Simulation summary

Ni₂PdHfGe₂ [P4mm], biaxially strained by +3% in the (001) plane, cell otherwise fixed by PET-OMat-S (machine-learned potential) → energy relative to the unstrained cell 23.22 meV/atom, mean in-plane stress, positive in tension 7.607 GPa
Ni2PtAg3Bi6 [R-3] by WC → calculated band gap 0.00 eV
zinc sulfide [R3m], biaxially strained by +4.5% in the (0001) plane, cell otherwise fixed by DFT-r2SCAN → energy relative to the unstrained cell 42.07 meV/atom, mean in-plane stress, positive in tension 6.917 GPa
AlBN2 [P3m1], -1% biaxial strain in the (0001) plane by DFT-r2SCAN (remark: without LO-TO splitting) → top optical phonon 1025 cm-1
TlLi₂Sb [Fm3̄m] by DFT-PBEsol → volume 21.0 Å³/atom
RhRbCs₂F₆ [R3̄] by vdW-DF → calculated smallest direct gap 2.039 eV
GaZnAgSr [R3m] by DFT-r2SCAN (remark: doubtful) → Drude plasma energy (along c) 2.907 eV, resistivity times mean free path, ρλ (along c) 37.34 10⁻¹⁶ Ω m²
CsSrScI6 [P312] by rSCAN → calculated smallest direct gap 2.951 eV
CuNiIr [P3m1], in the unit cell of CoNiCu by PBEsol+SOC → net moment 0.17 μB/atom
Nb₃ZrS₈ [P3̄m1] by HSE06+D3(BJ) → volume 18.5 Å³/atom
Hf₃TiS₅Se₃ [P3m1] by DFT-HSE06 → calculated band gap 0.63 eV
HfTiGe2Si2 [C2] by DFT-r2SCAN → density of states within about 0.2 eV of the Fermi level 0.323 states/eV per atom, Drude plasma energy (mean over directions) 5.452 eV, resistivity times mean free path, ρλ (mean over directions) 12.76 10⁻¹⁶ Ω m²
Cu₈WCr [P2/m] by vdW-DF3-opt1 → density of states within about 0.4 eV of the Fermi level 0.542 states/eV per atom
eta-Sn₄Au [Ccce], uniaxial [001] strain of -0.8% by PET-OMat-S (machine-learned potential) (remark: without LO-TO splitting) → top optical phonon 130 cm-1
Co₃RuSc₂ [R3̄m] by PBEsol+DMFT → largest lasting moment of a d shell in the paramagnet 0.399 μB, largest instantaneous moment of a d shell 1.519 μB, mass enhancement of the quasiparticles 1.569
PbSr₃O₄ [Amm2], +1.5% (100) biaxial strain by DFT-r2SCAN → lattice constant a 5.097 Å, lattice constant b 7.518 Å, lattice constant c 7.424 Å, density 6.234 g/cm³, mean distance to the nearest neighbour 2.451 Å, shortest distance from Pb to its first shell of neighbours 2.275 Å